Simulation summary

amorphous SiO2 with 4.1 Si-CH3 per nm², Cl atom (bonded to C of the surface) of reacted Cl2 (split into CH3Cl (with CH3 from the slab, with no bond to the surface) and Cl (on Si)), coverage 0.69 per nm² / HSE06 ΔSCF on r²SCAN+rVV10 geometries (remark: not checked against measurements; one small patch, and a learned potential made the glass; other products may be lower) / Cl 2p3/2 XPS chemical shift referenced to the Cl-bonded Cl atom of gas-phase Cl2 -2.88 eV
clean Rh(111), Cl atom (in ClMoO2; bonded to Mo) of the adsorbed product of the step MoO2Cl2 → MoO2Cl* + Cl*, coverage 1.01 per nm² / RPBE ΔSCF on r²SCAN+rVV10 geometries (remark: not checked against measurements; the product may have lower forms) / Cl 2p3/2 binding energy plus the adsorbate-free surface's work function minus the 2p3/2 binding energy of Cl bonded to Mo in gaseous MoO2Cl2 -3.01 eV
O(2×1)/Mo(110) with threefold-hollow adsorption at θ_O = 0.5, Cl atom (in Cl3Ti; bonded to Ti) of the adsorbed product of the step TiCl4 → TiCl3* + Cl*, coverage 0.89 per nm² / r²SCAN ΔSCF on r²SCAN+rVV10 geometries (remark: not checked against measurements; the product may have lower forms) / Cl 2p3/2 binding energy plus the adsorbate-free surface's work function minus the 2p3/2 binding energy of Cl bonded to Ti in gaseous TiCl4 -2.61 eV / initial-state term of ΔEB(Cl 2p3/2) relative to Cl attached to Ti in TiCl4 gas, after adding the work function Φ of the adsorbate-free surface -0.60 eV / final-state effect on the Cl 2p3/2 core-electron binding energy shift from Cl bonded to Ti in gaseous TiCl4, with energy scales aligned by adding the adsorbate-free surface's work function -2.01 eV
InGaZnO4 (amorphous, bare surface), Cl atom (bonded to Si; Cl-Si 2.09 Å; one of 2 alike) of intact adsorbed SiCl4, coverage 0.86 per nm² / r²SCAN ΔSCF on r²SCAN+rVV10 geometries (remark: not checked against measurements; one small patch, and a learned potential made the glass; at best metastable, as a reacted form is lower) / ΔBE(Cl 2p3/2) vs. Cl bonded to Si in SiCl4(g) -1.55 eV / ΔBE_initial(Cl 2p3/2) vs. Cl bonded to Si in SiCl4(g) -0.15 eV / final-state component ΔE_final of the Cl 2p3/2 shift from Cl bonded to Si in SiCl4 gas -1.40 eV
clean Cu(111), Cl atom (bonded to Mo, and to Cu of the surface; one of 2 alike) of intact adsorbed MoCl5, coverage 1.14 per nm² / r²SCAN ΔSCF on r²SCAN+rVV10 geometries (remark: not checked against measurements; may include a change of magnetic state) / Cl 2p3/2 binding energy plus the adsorbate-free surface's work function minus the 2p3/2 binding energy of Cl bonded to H in gaseous HCl -4.25 eV / final-state effect on the Cl 2p3/2 core-electron binding energy shift from Cl bonded to H in gaseous HCl, with energy scales aligned by adding the adsorbate-free surface's work function -4.23 eV
clean Co(0001), Cl atom (bonded to 3 Co of the surface; one of 2 alike) of the adsorbed product of the step MoCl4* → MoCl3* + Cl* (earlier: MoCl5 dissociates at its bond to Cl), coverage 1.19 per nm² / PBEsol ΔSCF on r²SCAN+rVV10 geometries (remark: not checked against measurements; the product may have lower forms) / Cl 2p3/2 binding energy plus the adsorbate-free surface's work function minus the 2p3/2 binding energy of Cl bonded to H in gaseous HCl -3.63 eV
clean (110) surface of RuAl, Cl atom (bonded to Al and 2 Ru of the surface) of reacted HCl (split into Cl (on Al and Ru) and H (on Ru)), coverage 1.00 per nm² / PBEsol ΔSCF on r²SCAN+rVV10 geometries (remark: not checked against measurements; other products may be lower) / Cl 2p3/2 binding energy plus the adsorbate-free surface's work function minus the 2p3/2 binding energy of Cl bonded to H in gaseous HCl -3.70 eV
uncovered (111) face of CoSi2 with a terminal silicon–cobalt–silicon trilayer, Cl atom (bonded to Mo, and to Si of the surface) of intact adsorbed MoO2Cl2, coverage 0.91 per nm² / RPBE ΔSCF on r²SCAN+rVV10 geometries (remark: not checked against measurements; partly dissociated, with a bond stretched by over 18%) / Cl 2p3/2 binding energy plus the adsorbate-free surface's work function minus the 2p3/2 binding energy of Cl bonded to Mo in gaseous MoO2Cl2 -2.94 eV
ZrO2(-111) (monoclinic, clean surface), Cl atom (in Cl4Si2; bonded to Si; Cl-Si 2.05 Å) of reacted Si2Cl6 (split into Cl4Si2 (on O and Zr) and 2 × Cl (on Zr)), coverage 0.75 per nm² / r²SCAN ΔSCF on r²SCAN+rVV10 geometries (remark: not checked against measurements; other products may be lower) / ΔBE(Cl 2p3/2) vs. Cl bonded to Si in Si2Cl6(g) -0.76 eV / ΔBE_initial(Cl 2p3/2) vs. Cl bonded to Si in Si2Cl6(g) 0.35 eV / final-state component ΔE_final of the Cl 2p3/2 shift from Cl bonded to Si in Si2Cl6 gas -1.11 eV
amorphous Si3N4 surface with 4.3 NH2 and 4.3 NH groups per nm², Cl atom (bonded to Ta; accepting an H bond from N; one of 5 alike) of intact adsorbed TaCl5, coverage 0.86 per nm² / r²SCAN ΔSCF on r²SCAN+rVV10 geometries (remark: not checked against measurements; one small patch, and a learned potential made the glass; the surface is metastable, as it has a lower form; a bond of the surface opens) / Cl 2p3/2 core-level shift relative to Cl bonded to Ta in gas-phase TaCl5 (heavy-atom neighbor at 2.32 Å) -2.98 eV / initial-state part of the Cl 2p3/2 shift (relative to Cl bonded to Ta in gaseous TaCl5, 2.32 Å from its heavy neighbour) -2.06 eV / final-state (screening) part of the Cl 2p3/2 shift (relative to Cl bonded to Ta in gaseous TaCl5, 2.32 Å from its heavy neighbour) -0.92 eV
bare NiAl(110), Cl atom (bonded to Ta) of intact adsorbed TaCl5, coverage 1.08 per nm² / PBEsol ΔSCF on r²SCAN+rVV10 geometries (remark: not checked against measurements; a charge-transfer final state, so the main line may lie higher) / Cl 2p3/2 XPS chemical shift from Cl in the 2.27 Å Cl–Ta bond of gas-phase TaCl5 (work function of the adsorbate-free surface added) -3.65 eV
clean (100) surface of TiN, Cl atom (bonded to Si) of intact adsorbed Si2Cl6, coverage 0.86 per nm² / RPBE ΔSCF on r²SCAN+rVV10 geometries (remark: not checked against measurements; partly dissociated, with a bond stretched by over 18%; a charge-transfer final state, so the main line may lie higher) / Cl 2p3/2 binding energy plus the adsorbate-free surface's work function minus the 2p3/2 binding energy of Cl bonded to Si in gaseous Si2Cl6 -4.24 eV
clean wz-ZnO(10-10) surface, Cl atom (bonded to 2 Zn of the surface) of the adsorbed product of the step HfCl4 → HfCl3* + Cl*, coverage 0.75 per nm² / PBEsol ΔSCF on r²SCAN+rVV10 geometries (remark: not checked against measurements; the product may have lower forms) / ΔBE(Cl 2p3/2) vs. Cl bonded to Hf in HfCl4(g) -2.55 eV
clean (10-10) surface of AlN, Cl atom (bonded to Al, and to Al of the surface; one of 2 alike) of intact adsorbed AlCl3, coverage 1.08 per nm² / HSE06 ΔSCF on r²SCAN+rVV10 geometries (remark: not checked against measurements; at best metastable, as a reacted form is lower) / ΔBE(Cl 2p3/2) vs. Cl bonded to Al in AlCl3(g) -2.20 eV
clean W(110), Cl atom (bonded to 3 W of the surface) of the adsorbed product of the step MoOCl4 → MoOCl3* + Cl*, coverage 0.88 per nm² / RPBE ΔSCF on r²SCAN+rVV10 geometries (remark: not checked against measurements; not fully relaxed in its magnetic state; the product may have lower forms) / Cl 2p3/2 binding energy plus the adsorbate-free surface's work function minus the 2p3/2 binding energy of Cl bonded to Mo in gaseous MoOCl4 -1.40 eV
Ru(0001) fully covered with fcc-site H, Cl atom (bonded to Ru of the surface) of reacted Cl2 (split into 2 × Cl (on Ru)), coverage 0.99 per nm² / RPBE ΔSCF on r²SCAN+rVV10 geometries (remark: not checked against measurements; other products may be lower) / Cl 2p3/2 BE shift vs. Cl bound to Cl in Cl2(g), with the adsorbate-free surface's work function added -6.43 eV